r2SCAN+rVV10 predicts that an O atom (in C5HF6O2; bonded to C, and to 3 Ta of the surface; one of 2 alike) of reacted hexafluoroacetylacetone (enol) (split into C5HF6O2 (on Ta) and H (on Ta)) on bare θ-TaN(0001), ending in Ta (at a coverage of 1.12/nm²) (remark: the surface is metastable, as it has a lower form; other products may be lower) has a bond length d(O-C) of 1.46 Å, a minimum O–Ta bond distance to the substrate of 2.11 Å, a length of the longest bond from oxygen to surface tantalum of 2.25 Å and a perpendicular height above the outermost heavy atom of the adsorbate-free substrate of 1.4 Å. r2SCAN+rVV10 gives an O atom (in C11H10Co2O5; bonded to C, and to Co of the surface; one of 3 alike) of the adsorbed product of the step CCTBA → CO* + C11H10Co2O5* (CCTBA dissociates at its Co-C bond) on adsorbate-free Co(0001) (at a coverage of 1.19/nm²) (remark: the product may have lower forms) a bond length d(O-C) of 1.21 Å, an adsorbate–substrate bond distance d(O–Co) of 2.20 Å and a perpendicular height above the outermost heavy atom of the adsorbate-free substrate of 2.2 Å. r2SCAN+rVV10 predicts that an O atom (in C4H8O; bonded to C, and to Ti of the surface; accepting an H bond from O) of reacted butanal (turned into C4H9O2 (with OH from the slab, on Ti)) on hydroxylated anatase TiO2(001) slab with 4.7 terminally bound OH per nm² of surface (at a coverage of 0.78/nm²) (remark: the real surface's full reconstruction is left out; other products may be lower) has a bond length d(O-C) of 1.42 Å, an adsorbate–substrate bond distance d(O–Ti) of 1.83 Å, a H···A distance as acceptor A in O–H···A of 1.65 Å and a perpendicular height above the outermost heavy atom of the adsorbate-free substrate of 0.0 Å. r2SCAN+rVV10 predicts that an O atom (bonded to C, and to 2 Mo of the surface; one of 2 alike) of intact adsorbed Cr(CO)6 on adsorbate-free Mo(110) (at a coverage of 0.89/nm²) has a bond length d(O-C) of 1.35 Å, a minimum O–Mo bond distance to the substrate of 2.13 Å, a length of the longest bond from oxygen to surface molybdenum of 2.27 Å and a perpendicular height above the outermost heavy atom of the adsorbate-free substrate of 1.7 Å. r2SCAN+rVV10 gives an O atom (in C5H12CuNO; bonded to C and Cu; accepting an H bond from O) of the adsorbed product of the step O-H* + Cu(dmap)2 → O-Cu(dmap)* + Hdmap (dmap = 1-dimethylamino-2-propoxo) on α-cristobalite SiO2(101) with 4.9 single silanols per nm² (coverage 0.61 per nm²) (remark: the product may have lower forms) a bond length d(O-C) of 1.41 Å, a bond length d(O-Cu) of 1.87 Å, a H···A distance as acceptor A in O–H···A of 1.57 Å and a perpendicular height above the outermost heavy atom of the adsorbate-free substrate of 1.4 Å. r2SCAN+rVV10 gives an O atom (in C5O5W; bonded to C, and to Ti of the surface; one of 4 alike) of the adsorbed product of the step W(CO)6 → W(CO)5* + CO* on bare TiN(100) (coverage 0.86 per nm²) (remark: the program warned about the relaxation's electronic state; the product may have lower forms) a bond length d(O-C) of 1.19 Å, an adsorbate–substrate bond distance d(O–Ti) of 2.21 Å and a perpendicular height above the outermost heavy atom of the adsorbate-free substrate of 2.1 Å. r2SCAN+rVV10 gives an O atom (bonded to C and Hf; one of 3 alike) of intact adsorbed Hf(OEt)4 on a-Al2O3 (7.2 OH/nm²) (at a coverage of 0.45/nm²) (remark: one small patch, and a learned potential made the glass; the surface is metastable, as it has a lower form; a bond of the surface opens) a bond length d(O-C) of 1.41 Å, a bond length d(O-Hf) of 2.00 Å and a perpendicular height above the outermost heavy atom of the adsorbate-free substrate of 0.0 Å. r2SCAN+rVV10 predicts that an O atom (bonded to C, and to Pd of the surface; accepting an H bond from O) of intact adsorbed hexafluoroacetylacetone (enol) on adsorbate-free Pd(111) (at a coverage of 0.95/nm²) has a bond length d(O-C) of 1.33 Å, an adsorbate–substrate bond distance d(O–Pd) of 2.15 Å, a H···A distance as acceptor A in O–H···A of 1.68 Å and a perpendicular height above the outermost heavy atom of the adsorbate-free substrate of 2.0 Å. r2SCAN+rVV10 predicts that an O atom (bonded to C and Ti) of intact adsorbed Ti(OiPr)4 on clean NiSi(010) (Pnma setting, b the shortest axis) (at a coverage of 0.44/nm²) (remark: the thin slab distorts; the surface is metastable, as it has a lower form; partly dissociated, with a bond stretched by over 18%) has a bond length d(O-C) of 1.43 Å, a bond length d(O-Ti) of 1.76 Å and a perpendicular height above the outermost heavy atom of the adsorbate-free substrate of 3.4 Å. r2SCAN+rVV10 gives an O atom (bonded to C, and to 2 W of the surface) of intact adsorbed CF3COOH on adsorbate-free W(110) (at a coverage of 0.88/nm²) a bond length d(O-C) of 1.43 Å, a minimum O–W bond distance to the substrate of 2.13 Å, a length of the longest bond from oxygen to surface tungsten of 2.18 Å and a perpendicular height above the outermost heavy atom of the adsorbate-free substrate of 1.6 Å. r2SCAN+rVV10 gives an O atom (in a molecule with no bond to the surface; bonded to C; one of 6 alike) of intact adsorbed W(CO)6 on amorphous InGaZnO4 with 6.9 OH per nm² (coverage 0.86 per nm²) (remark: one small patch, and a learned potential made the glass; the surface is metastable, as it has a lower form) a bond length d(O-C) of 1.14 Å and a perpendicular height above the outermost heavy atom of the adsorbate-free substrate of 1.9 Å. r2SCAN+rVV10 predicts that an O atom (in C4O4W; bonded to C, and to 3 Ta of the surface; one of 3 alike) of the adsorbed product of the step W(CO)5* → W(CO)4* + CO* (earlier: W(CO)6 dissociates at its bond to CO) on adsorbate-free Ta(110) (at a coverage of 0.81/nm²) (remark: the product may have lower forms) has a bond length d(O-C) of 1.40 Å, a minimum O–Ta bond distance to the substrate of 2.24 Å, a length of the longest bond from oxygen to surface tantalum of 2.31 Å and a perpendicular height above the outermost heavy atom of the adsorbate-free substrate of 1.5 Å. r2SCAN+rVV10 predicts that an O atom (in CO; bonded to C; one of 2 alike) of the adsorbed product of the step W(CO)5* → W(CO)4* + CO* (earlier: W(CO)6 dissociates at its bond to CO) on adsorbate-free Pt(111) (at a coverage of 0.94/nm²) (remark: the program warned about the relaxation's electronic state; the product may have lower forms) has a bond length d(O-C) of 1.18 Å and a perpendicular height above the outermost heavy atom of the adsorbate-free substrate of 2.6 Å. r2SCAN+rVV10 gives an O atom (in CO; bonded to C) of the adsorbed product of the step W(CO)6 → W(CO)5* + CO* on adsorbate-free Cu(111) (at a coverage of 1.14/nm²) (remark: the product may have lower forms) a bond length d(O-C) of 1.16 Å and a perpendicular height above the outermost heavy atom of the adsorbate-free substrate of 2.6 Å.